DFT results

| Compound | Space group | Case | Functional | Density of states N(E) averaged over approximately E_F ± 0.4 eV [states/eV per atom] |
|---|---|---|---|---|
| Ca₃Sr₇ | P1̄ | - | HSE06 | 0.976 |
| Pt₄SSe₅Te₂ | Pm | neutral vacancy on the Pt sublattice (V_Pt) (next to 1 S, 3 Se and 2 Te), 24-atom supercell | r2SCAN+D3(BJ) | 0.297 |